Computed values

A freestanding sheet of MoSeTe in C2/m (2 layers) was studied in DFT (LDA), where its cleavage energy equals 0.2 J/m2.
A freestanding sheet of Sb2Se2SnTe2 in R3m (2 layers) was studied in PBE+D3(BJ), where its cleavage energy equals 0.5 J/m2.
A freestanding sheet of Ga2In4SSe5 in Cm (1 layer) was studied in PET-MAD-S 1.6+D3(BJ) (machine-learned potential), where its cleavage energy equals 0.3 J/m2.
Within PBE+D3(BJ), a freestanding sheet of NbSe2 in P63/mmc (3 layers) is found to have a cleavage energy of 0.7 J/m2.
A freestanding sheet of SSe3SnZr in Cm (1 layer) was studied in PET-MAD-S 1.6+D3(BJ) (machine-learned potential), where its cleavage energy equals 0.3 J/m2.
A freestanding sheet of InTe in P-6m2 (3 layers) was studied in r2SCAN+D3(BJ), where its cleavage energy equals 0.2 J/m2.
Within PBE+D3(BJ), a freestanding sheet of Sb2SeTe2 in R3m (1 layer) is found to have a cleavage energy of 0.5 J/m2.
Within rev-vdW-DF2, a freestanding sheet of GeSb2Te4 in R3m (2 layers) is found to have a cleavage energy of 0.4 J/m2.
A freestanding sheet of BN in P-6m2 (2 layers) was studied in DFT-PBEsol (remark: doubtful: it includes the strain energy of another functional's geometry), where its cleavage energy equals 0.0 J/m2.
A freestanding sheet of SSeSn in C2/m (1 layer) was studied in PET-MAD-S 1.6+D3(BJ) (machine-learned potential), where its cleavage energy equals 0.3 J/m2.
A freestanding sheet of CaClF in P3m1 (1 layer) was studied in DFT (LDA), where its cleavage energy equals 0.3 J/m2.
A freestanding sheet of MoSSe3W in Pmn21 (4 layers) was studied in r2SCAN+D3(BJ), where its cleavage energy equals 0.5 J/m2.
Within PBE+D3(BJ), a sheet of InGaO2 in R3m (4 layers) is found to have a cleavage energy of 0.5 J/m2.
Within DFT (LDA), a freestanding sheet of 1T-CNb2S2 (1 layer) is found to have a cleavage energy of 0.2 J/m2.
A freestanding sheet of GaIn5Se6 in Cm (1 layer) was studied in r2SCAN+D3(BJ), where its cleavage energy equals 0.3 J/m2.
Within rev-vdW-DF2, a sheet of CrSbS3 in P3m1 (1 layer) is found to have a cleavage energy of 0.3 J/m2.
A sheet of 1T-TaS2 in P-3m1 (2 layers) was studied in rev-vdW-DF2, where its cleavage energy equals 0.4 J/m2.
Within PBE+D3(BJ), a sheet of Sb2Te3 in R-3m (1 layer) is found to have a cleavage energy of 0.5 J/m2.
Within rVV10, a sheet of PbSiCTe in R3m (2 layers) is found to have a cleavage energy of 0.3 J/m2.
Within SevenNet-l3i5+D3(BJ) (machine-learned potential), a freestanding sheet of HfSSe in C2/m (3 layers) is found to have a cleavage energy of 0.4 J/m2.
A freestanding sheet of AsCd2PSe6 in R3 (2 layers) was studied in MACE-MPA-0+D3(BJ) (machine-learned potential), where its cleavage energy equals 0.3 J/m2.
A freestanding sheet of 1T-HfSe2 in P-3m1 (1 layer) was studied in PBE+D3(BJ), where its cleavage energy equals 0.4 J/m2.
A freestanding sheet of In2SSe in P3m1 (3 layers) was studied in PBE+D3(BJ), where its cleavage energy equals 0.3 J/m2.
A freestanding sheet of MoSe3Y in P3m1 (2 layers) was studied in PBE+D3(BJ), where its cleavage energy equals 0.5 J/m2.